First-principles data

Ir(111) with no preadsorbed species, band of the bend of CH bonded to two C and Ir (mixed with the C-C stretch of CH bonded to two C and Ir; the 4th highest in wavenumber of 5 such; 4 modes per cell) at the reacting site after the step RuCp2 → Ru(C5H5)* + C5H5*, cell covering 1.0 square nanometres by GGA-PBEsol (remark: not checked against measurements; the product may have lower forms) => surface-normal component of the infrared intensity per cell 0.1 km/mol
α-cristobalite SiO₂(101) slab bearing 4.9 NH₂ per square nanometer of surface, band of the C-C stretch of CH3 bonded to C (mixed with the N-C stretch of CH2 bonded to C and N; the lower in wavenumber of 2 such; 2 modes per cell) at the reacting site after the step N-H* + Hf(NEtMe)4 → N-Hf(NEtMe)3* + HNEtMe, cell covering 1.6 square nanometres by r²SCAN+rVV10 (remark: not checked against measurements; one of several forms of this termination; the product may have lower forms) => surface-normal component of the infrared intensity per cell 10 km/mol